- SiO2 (amorphous, surface OH: 4.1 nm⁻²), band of the Si-O stretch of OH bonded to Si (mixed with the bend of OH bonded to Si; motion of the slab's own bonds; the higher in wavenumber of 2 such; one mode per cell) at the reacting site before the step O-H* + SiMe3(OEt) → O-SiMe2(OEt)* + CH4, 1.5 nm² cell: r2SCAN+rVV10 (remark: such values missed their lab check in r2SCAN+rVV10; one small patch, and a learned potential made the glass) wave number (harmonic) 1063 cm-1